GeSSeSn (Pmmn) by AM05+SOC → average volume per atom 22.5 Å^3/atom
MgS₄Te₂Zn₅ (R3) by evGW0@r2SCAN → calculated VBM–CBM gap 2.88 eV